First-principles data

Compound, Symmetry, System, Theory, Remark, Surface energy [J/m²], experimental value
ZnCr2N3, Immm, (001) surface plane, r2SCAN, -, 1.1, -
Li2In3Ge3, Imm2, (101) surface plane, r2SCAN, -, 0.7, -
KHg2, Imma, (121) surface, r2SCAN, perhaps lowered by a distortion, 0.2, -
Cs2SiTe3, C2/m, (11-2) surface, r2SCAN+rVV10, -, 0.2, -
BePt4S5, I-4m2, (001) surface plane, r2SCAN, -, 1.2, -
NbSe5, Cmcm, (010) surface plane, r2SCAN+rVV10, -, 0.1, -
Ba3BO4F, I4/mcm, (213) surface plane, r2SCAN, perhaps lowered by a distortion, 0.6, -
LiMg4InSi, P4/mmm, (112) surface plane, r2SCAN, -, 0.7, -
ThVN3, R3c, (12-32) surface plane, r2SCAN, -, 1.5, -
Tb2CoGeO6, P21/c, (112) surface, r2SCAN+rVV10, -, 1.6, -
HgGaAlSiAs4, P-421m, (102) surface plane, r2SCAN, -, 0.7, -
CuZn2GaS4, I-4, (100) surface, r2SCAN, -, 1.1, -
MnRuSn, Cmcm, (021) surface plane, r2SCAN, -, 1.4, -
Ba3Ge, Cmcm, (001) surface plane, r2SCAN+rVV10, -, 0.4, -
Sc4SiB4S, P-6m2, (11-21) surface plane, r2SCAN, -, 1.6, -
AgPbBi3Te3, Pm-3m, (211) surface plane, r2SCAN+rVV10, perhaps lowered by a distortion, 0.4, -
columbite-type MgNb2O6, -, (010) surface plane, r2SCAN, -, 1.1, -
B2CN, Pmma, (013) surface plane, r2SCAN, -, 2.6, -
AgGaGeSe4, I-4, (103) surface plane, r2SCAN+rVV10, -, 0.5, -
SiO2, Immm, (010) surface plane, r2SCAN, may be polar, 0.8, SiO2 (phase not stated): mean surface energy 0.287 J/m² (surface free energy in vacuo)
AgInGeSe4, I-4, (121) surface, r2SCAN+rVV10, may be polar, 0.6, -
Rb2SnCl2F2, Pnma, (021) surface plane, r2SCAN+rVV10, -, 0.2, -
Mg4Zr13O30, P-1, (2-21) surface plane, r2SCAN, -, 1.0, -
full-Heusler Ru2TiGe, -, (110) surface plane, r2SCAN, -, 2.4, -